Simulation summary

Compound & Space group & System & Theory & V/N [A^3/atom] \\
\hline
HgMgTe2 & No. 31 & P = 2 GPa & r2SCAN meta-GGA & 33 \\